Simulation summary

Experiment gives unstrained YVO4 (I41/amd) a band gap of 3.7 eV (phosphor host, Eu activated).
Q: What does DFT (PBEsol) give for YVO₄ (yttrium vanadium oxide) (I4₁/amd) (+2% biaxial strain in the (100) plane, other dimensions held)?
A: The computed smallest direct gap is 2.823 eV.

Task: estimate the N12-SX result for LaClAt₂ (R3m) (+3% biaxial strain in the (0001) plane).
Answer: computed smallest direct gap 2.886 eV and hole mass (harmonic mean over directions) 0.520 m_e

Task: estimate the HSE06 hybrid DFT result for Ba₄CaO₅ (barium calcium oxide) (I4/m) (on the lattice of Sr4CaO5).
Answer: computed smallest direct gap 3.326 eV

Task: estimate the DFT (PBEsol) result for GeAs₂O₇ (P6₃/m).
Answer: computed smallest direct gap 2.658 eV